DFT results

Calculations on the reaction YBr* + F* + HBr(g) → YBr2* + HF(g) at a top Y atom (originally bonded to 8 F) on (010)-oriented YF3 surface (cell area 1.66 nm²) with RPBE//r²SCAN+rVV10 (remark: not checked against measurements) yield a reaction energy of the ligand's uptake of 0.36 eV.